| compound | symmetry | functional | formation enthalpy [eV/atom] |
|---|---|---|---|
| strontium iron tungsten oxide (Sr2FeWO6) | P4cc, #103 | r²SCAN+U | -2.6 |
| gamma-Na2UF6 | - | r²SCAN+U | -3.6 |
| BaCuTe2 | P4/nmm | PBE | -0.9 |
| lithium cobalt oxide (Li4CoO4) | Cmcm, #63 | r2SCAN | -1.8 |
| cesium rhodium telluride (Cs2Rh3Te4) | Fmmm, #69 | PBE | -0.5 |
| cesium sodium sulfide (CsNaS) | P4/nmm, #129 | PBE | -1.1 |
| strontium lanthanum technetium nitride (SrLaTcN4) | P21/c, #14 | r²SCAN+rVV10 | -1.1 |
| CaZrF6 | P42/m | r²SCAN+rVV10 | -4.2 |
| Tl3AsS3 | R3c, #161 | r²SCAN+rVV10 | -0.4 |
| potassium chromium selenide (K2CrSe2) | Ibam, #72 | r²SCAN+rVV10 | -1.1 |
| NbOF3 | I4, #79 | r²SCAN+rVV10 | -3.3 |
| SiH3Br | Cmc21, #36 | rev-vdW-DF2 | -0.2 |
| intermetallic LiPt2Ga | I4/mmm, #139 | r2SCAN | -0.8 |
| BaAlSiH | P-3m1, #164 | r2SCAN | -0.5 |
| copper mercury bromide (Cu2HgBr4) | I-42m, #121 | r²SCAN+rVV10 | -0.4 |
| copper iron chloride (CuFeCl6) | P2/m, #10 | r²SCAN+rVV10 | -0.9 |